First-principles data

compound  space group  case  theory  remark  result
single hafnium adatom on suspended monolayer HfS2 (1T polytype) without defects  -  -  HSE06+rVV10 on r²SCAN+rVV10 geometries  the same calculation in r2SCAN+rVV10 missed its lab check; may not be converged  binding energy (at its deepest site, against the free atom, positive if bound) 4.67 eV; energy relative to the free atom (at the transition state for passing through) -2.02 eV
Cp ligand loss from Al(N(CH3)2)2(Cp)* to give Al(N(CH3)2)2* and adsorbed Cp on the Al/Sc-terminated (111) surface of Al3Sc  -  -  harmonic transition-state theory on optB88-vdW//rev-vdW-DF2  the same calculation in rev-vdW-DF2 missed its lab check on barriers  log10 of the forward rate constant in s⁻¹ (200 °C) 11.1; log10 of the forward rate constant in s⁻¹ (300 °C) 11.7; log10 of the forward rate constant in s⁻¹ (400 °C) 12.0; log10 of the backward rate constant in s⁻¹ (300 °C, per site at unit coverages) 3.0; log10 of the reaction probability per collision from the gas (300 °C) 0.0
gaseous BiOF  -  name: fluorooxobismuth  ωB97X-D3(BJ)  -  zero-point energy 0.102 eV
sinoite (Si2N2O)  -  V_O, charge -1, spin 1/2, about C1 symmetry, nucleus: N with 3 Si at 1.71 to 1.84 Å, 1.84 Å from the atom with the most spin  r²SCAN on HSE06 geometries  in a test radical the isotropic part was over 25% off the all-electron value  isotropic ¹⁴N hyperfine coupling a 30.5 MHz; axial ¹⁴N hyperfine coupling b (A∥ = a + 2b) 1.25 MHz
polar o-phase of Hf0.5Zr0.5O2 (Pca2₁)  -  (001) film with εxx = εyy = -3% in the film plane, one quasirandom Hf16Zr16O64 supercell, monodomain, index 1 for the long axis, index 3 for the polarization direction relative to fluorite  r²SCAN+rVV10  not checked against measurements; functionals disagree widely  piezoelectric constant d33,f of a clamped film (along its normal) -1.26 pm/V
an O vacancy with added F near the interface of amorphous Al2O3 on amorphous SiO2  -  0.6 Å into the amorphous Al2O3 from interface 1  HSE06 hybrid DFT  one site in one model; a metastable level; includes a wider rearrangement of the stack; this method missed its lab check  transition level above valence band of amorphous Al2O3 (0/-1) 3.70 eV
single gas-phase pair of neutral Li and Sc atoms  -  lowest electronic state found, positive when Sc carries the partial positive charge  scalar-relativistic r²SCAN  -  dipole moment (1.3 Å apart) 1.41 D; dipole moment (1.4 Å apart) 0.83 D; dipole moment (1.5 Å apart) 0.27 D; dipole moment (1.6 Å apart) -0.23 D; dipole moment (1.8 Å apart) -0.95 D; dipole moment (2 Å apart) -1.31 D
pristine a-InGaZnO4 after adsorption of 3.4 H/nm²  -  simulation cell with a 1.16 nm² cross-section parallel to the surface  r²SCAN+rVV10  a rebuilt layer, which a real surface needn't reach; from a provisional projection; one patch of a glass that a learned potential made  mean ICOHP of the intact back bonds to O before the modification (surface Ga bonded to 1 H of the added atoms) -5.54 eV; mean ICOHP of the intact back bonds to O after the modification (surface Ga bonded to 1 H of the added atoms) -5.46 eV
interstitially incorporated W in amorphous Ru70Ta30  -  inserted into the largest voids, then relaxed, average over sites  RPBE on r²SCAN geometries  the same calculation in r2SCAN missed its lab check; a learned potential made the glass; some hops end in hardly any well; single hops understate the barrier to diffusion  barrier of the easiest single hop 1.86 eV
intermediate minimum on the potential energy surface for the gas-phase ligand exchange RhCl(PF3)2 + SiH2Cl2 → RhH(PF3)2 + SiHCl3  -  singlet spin state, its reacting bonds limited to the old rhodium–chlorine and the new rhodium–hydrogen  ωB97X-D3(BJ)  -  entropy at 298 K and 1 bar relative to the separated reactants -173.0 J/(mol K); Rh-Si distance (additional bond between the two reactants) 2.25 Å; Rh-Si Mayer bond order (additional bond between the two reactants) 0.96; total Hirshfeld charge on the first reactant's atoms 0.09 e
unsupported (010) nanosheet comprising 6 cationic layers of m-HfO2 (P21/c)  -  O-to-N exchange at 3:2, 1× per face per 26 Å² cell  r²SCAN on r²SCAN+rVV10 geometries  not checked against measurements  surface energy (mean of both faces, relative to the crystal and free NH3 and H2O at 0 K) 5.31 J/m2; energy relative to the bulk monoclinic (P21/c) phase and free NH3 and H2O at 0 K 1454.2 meV per cation; energy change from the bare film (per 3 O replaced by 2 N, taking up NH3 and giving off H2O, negative if favorable) 6.154 eV; magnitude of the difference between its faces' vacuum levels 0.00 eV
breakdown of CCHCH(O)CHC already adsorbed on iridium (111) into CCHCHO* and CHC*  -  -  harmonic transition-state theory on r²SCAN+rVV10//rev-vdW-DF2  the same calculation in rev-vdW-DF2 missed its lab check on barriers  log10 of the forward rate constant in s⁻¹ (200 °C) 4.9; log10 of the forward rate constant in s⁻¹ (300 °C) 6.5; log10 of the forward rate constant in s⁻¹ (400 °C) 7.6; log10 of the backward rate constant in s⁻¹ (300 °C, per site at unit coverages) 4.6
rutile-type OsO2  -  r2SCAN-relaxed structure  LAK  -  mean Fermi velocity 4.22 ×10⁵ m/s
amorphous In-Ga-Zn oxide (In:Ga:Zn = 1:1:4)  -  Zn atom (bonded to 4 O; 3.51 Å from the defect) at an O vacancy holding two H (charge +2; as one H on metal and a hydroxyl; the missing O was bonded to 1 In and 3 Zn; nearest metals Zn at 1.9 Å, Zn at 2.0 Å, Zn at 2.4 Å, In at 2.6 Å and Ga at 3.1 Å)  r2SCAN meta-GGA  such values missed their lab check; a learned potential made the glass  quadrupole coupling C_Q of ⁶⁷Zn -39.5 MHz; field-gradient asymmetry η 0.69
vacuum-separated Hf0.5Zr0.5O2 (011) slab containing 8 cation planes and constructed from the non-centrosymmetric orthorhombic structure (space group Pca2_1)  -  polar axis c, Hf and Zr in alternate planes, at -1.5% biaxial strain, bare, faces named by its polarization as cut  r²SCAN+rVV10  not checked against measurements; the film left that phase as it relaxed, and what it became depends on the search  mean cation Bader charge in cation layer 7 (counted from the polarization's positive face) 2.64 e; mean cation Bader charge in cation layer 8 (counted from the polarization's positive face) 2.61 e
the reaction cyclo[C(C(CH2)(CH3))CHCHC(CH3)CHCH]* + O* → cyclo[C(C(CH)(CH3))CHCHC(CH3)CHCH]* + OH* on Ru(0001)  -  -  harmonic transition-state theory on RPBE//rev-vdW-DF2  -  log10 of the forward rate constant in s⁻¹ (200 °C, per site at unit coverages) -2.0; log10 of the forward rate constant in s⁻¹ (300 °C, per site at unit coverages) 0.6; log10 of the forward rate constant in s⁻¹ (400 °C, per site at unit coverages) 2.5; log10 of the backward rate constant in s⁻¹ (300 °C, per site at unit coverages) 4.1
Ni adatom on a freestanding GaS monolayer  -  -  dielectric-dependent range-separated hybrid r²SCAN  such values missed their lab check  transition level above valence band (+1/0) 1.64 eV; transition level below conduction band (+1/0) 2.65 eV; transition level relative to the vacuum level (+1/0) -5.69 eV
Nb on Hf's site in a stack of monoclinic HfO2(010) between Mo(110) electrodes with 5.6 more O per nm²  -  3.2 Å from the electrode's outer plane at interface 1, in the monoclinic HfO2, at a site bonded to 7 O, 9.4×10¹³ per cm²  LAK  one site in one model  number of Bader electrons that the electrode gains from the defect 0.33; Bader charge of the Nb atom 2.86 e
gas-phase reaction MoCl5(NCO) → MoCl5 + NCO  -  -  a collision-limit estimate on CCSD(T)//PBE0-D3(BJ)  not checked against measurements  log10 of an upper bound on the high-pressure rate constant in s⁻¹ (200 °C) 2.1; log10 of an upper bound on the high-pressure rate constant in s⁻¹ (300 °C) 5.0; log10 of an upper bound on the high-pressure rate constant in s⁻¹ (400 °C) 7.1
diffusion of the Ni vacancy along the (011) twin boundary in MnP-type NiSi  -  -  r2SCAN meta-GGA  not checked against measurements  migration barrier (along [100]) 2.01 eV; migration barrier (along [01-1]) 1.88 eV; migration barrier in the easiest direction minus the bulk's -0.24 eV; migration barrier in the easiest direction minus the bulk's, plus the segregation energy -0.48 eV
α-AlF3  -  Ru_Al  DD-RSH-CAM  -  distance from the Ru atom to its nearest neighbour, F (charge +2) 1.81 Å; displacement of the Ru atom from the lattice site (charge +2) 0.00 Å; distance from the Ru atom to its nearest neighbour, F (charge +1) 1.83 Å; displacement of the Ru atom from the lattice site (charge +1) 0.01 Å; distance from the Ru atom to its nearest neighbour, F (charge 0) 1.94 Å; displacement of the Ru atom from the lattice site (charge 0) 0.00 Å
the reaction MoO2Br* → MoOBr* + O* on Si-terminated Mo3Si(110)  -  -  harmonic transition-state theory on r²SCAN+rVV10//rev-vdW-DF2  the same calculation in rev-vdW-DF2 missed its lab check on barriers  log10 of the forward rate constant in s⁻¹ (200 °C) 4.6; log10 of the forward rate constant in s⁻¹ (300 °C) 6.1; log10 of the forward rate constant in s⁻¹ (400 °C) 7.2; log10 of the backward rate constant in s⁻¹ (300 °C, per site at unit coverages) 7.2
Al  Fm-3m  V_Al  DFT (PBEsol)  this method missed its lab check  change in formation energy at a hydrostatic volume change of -1.5% -42 meV; change in formation energy at a hydrostatic volume change of +1.5% 39 meV; change in formation energy at -2% biaxial strain in the (111) plane -58 meV; change in formation energy at +2% biaxial strain in the (111) plane 60 meV; change in formation energy at -1% strain under uniaxial stress along [100] -6 meV; change in formation energy at +1% strain under uniaxial stress along [100] 11 meV
amorphous SiO2  -  one Ar atom, at one cell's bottleneck, in a ring of 9 Si and 9 O atoms, centred 2.57 Å from the nearest atom of the undisturbed glass, closest contact Ar to O 2.78 Å  rev-vdW-DF2 on r²SCAN+rVV10 geometries  not checked against measurements; a learned potential made the glass  barrier to permeation (highest point of the easiest path through the glass, relative to the free gas) 0.26 eV; barrier to diffusion (highest point of the easiest path through the glass, relative to the lowest site) 0.48 eV